A pair made of Al-site Y and H at an interstitial site in w-aluminum nitride (in the q = -1 charge state) was studied in DFT-r2SCAN, where its N Bader charge averaged over 3 atoms located 2.1 Å from the center of the defect equals -2.27 e, its Al Bader charge averaged over 2 atoms located 2.3 Å from the center of the defect equals 2.41 e, its Al Bader charge averaged over 2 atoms located 2.8 Å from the center of the defect equals 2.40 e, its N Bader charge averaged over 3 atoms located 2.9 Å from the center of the defect equals -2.38 e, its Bader charge of one N atom 3.2 Å from the defect center equals -2.31 e and its Bader charge of one Al atom 3.2 Å from the defect center equals 2.40 e.

An O atom (bonded to 4 In; 3.26 Å from the defect) at an O vacancy holding two H (charge 0; as two H on metals; the missing O was bonded to 4 In; nearest metals In at 2.1 Å, In at 2.2 Å, In at 2.4 Å, In at 2.6 Å and In at 3.8 Å) in a-In–Ga–Zn–O with cation ratio In:Ga:Zn = 3:1:1 was studied in HSE06 on r²SCAN geometries (remark: such values missed their lab check; a learned potential made the glass; the structure isn't a minimum in HSE06), where its C_Q(¹⁷O) equals -1.99 MHz.

Within PBEsol ΔSCF on r²SCAN+rVV10 geometries, an F atom (in F3S, which has no bond to the surface; bonded to S; F-S 1.58 Å; one of 2 alike) of reacted SF6 (split into F3S (with no bond to the surface) and 3 × F (on Al)) on adsorbate-free Al(111) (surface concentration Γ = 0.91 nm⁻²) (remark: not checked against measurements; other products may be lower; a charge-transfer final state, so the main line may lie higher) is found to have a F 1s BE shift (after adding the work function of the surface without adsorbates, reference: F attached to S in SF6 vapor) of -4.21 eV.

the reactant complex of the gas-phase ligand exchange MoF5 + AlH(CH3)2 → MoHF4 + Al(CH3)2F (doublet) was studied in ωB97X-D3(BJ), where its S − S(separated reactants) at 298 K and 1 bar equals -186.2 J/(mol K), its r(Mo–C) for the extra bond linking the two reactants equals 2.15 Å, its order of the additional molybdenum-carbon bond between the two reacting species from Mayer analysis equals 1.03, its Hirshfeld partial charge summed over the first reactant's atoms equals -0.21 e and its sum of atomic spin populations over the first reactant equals 1.00.

An ordered monolayer of the phosphonic acid C4H11O3P (R-PO(OH)2 → RPO3* + H2, R = butyl) on bare RuAl(110) (3.99 molecules per nm², 1 per cell) was studied in BEEF-vdW on rev-vdW-DF2 geometries (remark: this kind of calculation missed its lab check; r2SCAN+rVV10's magnetism here may be an artefact; such changes were mostly too negative), where its work function shift ΔΦ on coating equals -1.18 eV.

K on a lattice site in diamond cubic silicon (Fd-3m) (neutral defect with 1 unpaired electron, potassium relaxed off-center) was studied in DFT-HSE06 (remark: from a small supercell, whose images affect the defect strongly; rough, as an atom is too loosely held to be harmonic), where its on-site spring constant k_min of potassium in the most compliant direction equals 1.9 eV/Å², its K self-force constant in the principal direction of intermediate stiffness equals 4.1 eV/Å² and its on-site IFC of K (stiffest axis) equals 5.8 eV/Å².

Within r²SCAN on HSE06 geometries, a pair made of N-site C and N-site O in boron nitride (F-43m) (charge +1, spin 1/2, about C1 symmetry, nucleus: B with 3 N at 1.56 to 1.59 Å and 1 C at 1.57 Å, 1.57 Å from the atom with the most spin) is found to have a ¹¹B nuclear quadrupole coupling eQV_zz/h of -1.28 MHz and a ∫(ρ↑ − ρ↓) dV over the atom's Voronoi cell of 0.001 electrons.

In-site Hg in cubic indium oxide (charge 0, spin 1/2, on the In site with 6 O at a mean 2.19 Å, about C2 symmetry, nucleus: O with 3 In at 2.17 to 2.22 Å and 1 Hg at 2.25 Å, 2.81 Å from the atom with the most spin, mean of 2 alike) was studied in DD-PBE0 on HSE06 geometries, where its isotropic hyperfine interaction with the oxygen-17 nucleus equals -31.3 MHz, its uniaxial hyperfine constant b of the oxygen-17 nucleus (A∥ = a + 2b) equals -27.4 MHz, its quadrupolar coupling constant χ of oxygen-17 equals -2.30 MHz and its ∫(ρ↑ − ρ↓) dV over the atom's Voronoi cell equals 0.165 electrons.

A Zn atom (bonded to 3 O and 1 H; to 4 O without the defect; 1.84 Å from the defect) at an O vacancy holding one H (charge +1; as H on metal; the missing O was bonded to 2 Ga and 1 Zn; nearest metals Zn at 1.9 Å, Ga at 2.0 Å, Ga at 2.5 Å, Ga at 3.1 Å and Ga at 3.2 Å) in amorphous Ga-Zn oxide (Ga:Zn = 2:1) was studied in HSE06 on r²SCAN geometries (remark: such values missed their lab check; a learned potential made the glass), where its electric quadrupole interaction constant C_Q(⁶⁷Zn) equals 29.7 MHz.

An O atom (bonded to 2 In and 1 Ga; 3.50 Å from the defect) at an O vacancy (charge 0; the missing O was bonded to 1 In and 2 Ga; nearest metals Ga at 1.2 Å, In at 2.2 Å, Ga at 2.6 Å, Ga at 2.8 Å and Ga at 3.5 Å) in indium gallium oxide (amorphous, 1 In per 2 Ga) was studied in LAK on r²SCAN geometries (remark: such values missed their lab check; a learned potential made the glass), where its C_Q(¹⁷O) equals 3.88 MHz.

Within ωB97X-D3(BJ), the gas-phase reaction Hf(CH3O)3Cp + SiH(OSiH3)3 → HfH(CH3O)3 + Si(OSiH3)3(cyclo[CHCHCHCHCH]) (second reactant: a molecular model of a hydride; surface modeled: silica) is found to have a d(Hf–H) of the new bond in the first product of 1.87 Å, a first-product Mayer bond order for the newly created Hf–H bond of 0.95, a q_Hf (Hirshfeld, product 1) of 0.79 e, a length of the newly formed Si–C bond in the second product of 1.87 Å, a Mayer bond order of the new Si-C bond in the second product of 0.98 and a partial atomic charge (Hirshfeld) of the reaction-center Si in product 2 of 0.56 e.

Within PBEsol on HSE06 geometries, a pair made of As-site N and As-site Se in cubic gallium arsenide (charge 0, spin 1/2, about Cs symmetry, nucleus: Se with 4 Ga at 2.53 to 2.70 Å, part of the defect, 2.7 Å from the atom with the most spin) (remark: this charge is never the stable one; the cell is far too small for this state) is found to have a ∫(ρ↑ − ρ↓) dV over the atom's Voronoi cell of 0.014 electrons.